DFT results

Sc2B in R-3m was studied in r2SCAN, from the optical spectrum, where its intraband plasma energy ħω_p equals 2.98 eV.

Within r2SCAN+rVV10, AlGaK$_2$Te$_4$ in P4$_2$/mcm is found to have a theoretical bandgap of 1.44 eV.

MnNaSb in P4/nmm was studied in r²SCAN, where its effective hole mass m$_h$* along the direction of largest mass equals 4.89 m_e, its density of states effective mass of holes m$_{dh}$ equals 2.35 m_e, its splitting between the top two valence bands at the VBM equals 0.00 eV and its minimum VB1–VB2 splitting over states near the VBM equals 0.00 eV.

Within r²SCAN, Ca$_2$LiNTe in P4/mmm is found to have a density of 3.74 g/cm3, an energy relative to the most stable decomposition products of 1 meV atom⁻¹ and a crystal binding energy relative to isolated atoms of 3.83 eV per atom.

Within r²SCAN, HfScP$_2$ in R$\bar{3}$m is found to have a phonon-limited resistivity at 300 K along the most conductive direction (r2SCAN) of 16.73 μΩ-cm, a resistivity anisotropy ρ$_{max}$/ρ$_{min}$ (r2SCAN) of 1.07, a Ziman resistivity ρ$_e$-ph at T = 77 K (r²SCAN) of 2.30 μΩ-cm, a phonon-limited (1/ρ)(dρ/dT) at T = 300 K from r2SCAN of 0.382 % per K, a Drude relaxation time at 300 K (r2SCAN) of 9.3 fs and an intraband plasma energy at the r2SCAN level of 5.56 eV.

PbCl2-type tin(II) chloride was studied in optB86b-vdW, where its ΔH$_f$ equals -1.22 eV per atom. In the lab, it shows a formation enthalpy of -325.1 kJ/mol (298 K).

Within linear response in PBEsol, ZrCu$_3$Se$_4$ in P$\bar{4}$3m is found to have an electron-phonon coupling constant of 0.38.

Within PBEsol with the coupling to phonons, BiPbLa$_6$ in Fm$\bar{3}$m is found to have a linear specific heat coefficient of 45.79 mJ/(mol K²).

Within r2SCAN+rVV10, Hg$_5$Mg$_4$Ba in P4/mmm is found to have a V/N of 22.6 A^3/atom.

Within HSE06, ThTe$_2$Br$_2$ in C2/m is found to have a theoretical direct gap E$_g$^dir of 1.13 eV.

AcSeBr in P2$_1$/c was studied in r²SCAN, where its V/N equals 36.4 A^3/atom.

Sn$_2$MgLi$_2$ in I4/mmm was studied in r²SCAN, where its ΔH$_f$ equals -0.24 eV per atom.